DFT results

cubic CoAl2O4(100) on top of cubic Si(110), coincidence cell 3 / r²SCAN+rVV10 / W_sep 2.68 J/m2 / shortest interatomic distance across the interface 1.68 Å / interface dipole Δ 0.908 eV
P63/mmc Mg(10-10) on Fm-3m TaN(100) / r²SCAN+rVV10 / W_sep 1.55 J/m2 / shortest interatomic distance across the interface 2.16 Å / Φ(Mg) − Φ(TaN) 0.533 eV
PbFCl-type CaHBr(001) on top of cubic K2Pt(110), coincidence cell 2 / r²SCAN+rVV10 / W_sep 0.236 J/m2 / shortest interatomic distance across the interface 3.22 Å / interface dipole Δ 0.247 eV
rhombohedral MnTiO3(0001) on top of rhombohedral MgTiO3(0001) / r²SCAN+rVV10 / W_sep 2.57 J/m2 / shortest interatomic distance across the interface 2.15 Å / interface dipole Δ -0.0296 eV
R-3m Bi2Te3(0001) on Imma MgB7(001) / r²SCAN+rVV10 / W_sep 1.45 J/m2 / shortest interatomic distance across the interface 2.19 Å / interface dipole Δ 0.621 eV
Cmcm NbB(001) on I41/amd HfSiO4(101) / r²SCAN+rVV10 (remark: this method failed a lab check: work of separation) / W_sep 1.92 J/m2
cubic FeRh(100) on top of cubic KMnF3(100) / r²SCAN+rVV10 (remark: this method failed a lab check: work of separation) / W_sep 1.59 J/m2
hexagonal Zr(10-11) on top of cubic CoSi(100) / r²SCAN+rVV10 / W_sep 4.28 J/m2 / shortest interatomic distance across the interface 2.44 Å / Φ(Zr) − Φ(CoSi) -0.778 eV
CuZn(110) on a BaO-ended cubic perovskite-structured BaTiO3(001) substrate / r²SCAN+rVV10 (remark: this method failed a lab check: a work of adhesion's change between two substrates) / W_sep 0.660 J/m2 / W_ad (capped at 2γ_metal) 0.658 J/m2 / contact angle (CA) 126 deg
monoclinic PrCuS2(001) on top of tetragonal CuInS2(101) / r²SCAN+rVV10 / W_sep 0.890 J/m2 / shortest interatomic distance across the interface 2.22 Å / interface dipole Δ -0.207 eV
Ag(001) on a wurtzite-structured ZnO(10−10) substrate / r²SCAN+rVV10 (remark: this method failed a lab check: a work of adhesion's change between two substrates) / W_sep 1.23 J/m2 / W_ad (capped at 2γ_metal) 1.23 J/m2 / contact angle (CA) 92.9 deg
Fm-3m NaI(110) on P212121 Ag2GeO3(011), fit 2 / r²SCAN+rVV10 / W_sep 1.05 J/m2 / shortest interatomic distance across the interface 2.27 Å / interface dipole Δ -0.143 eV
cubic GaAs(111)B on top of trigonal La2O3(0001) / r²SCAN+rVV10 / W_sep 0.943 J/m2 / shortest interatomic distance across the interface 1.82 Å / interface dipole Δ 0.998 eV
Pnma SrHfO3(010) on Pm-3m BaSnO3(100) / r²SCAN+rVV10 / W_sep 3.12 J/m2 / shortest interatomic distance across the interface 2.02 Å / interface dipole Δ -1.46 eV
hexagonal Re(0001) on top of pyrochlore Gd2Ti2O7(110) / r²SCAN+rVV10 (remark: this method failed a lab check: work of separation) / W_sep 1.10 J/m2
foordite SnNb2O6(100) on top of orthorhombic Ta3N5(001) / r²SCAN+rVV10 / W_sep 1.18 J/m2 / shortest interatomic distance across the interface 2.11 Å / interface dipole Δ 0.0440 eV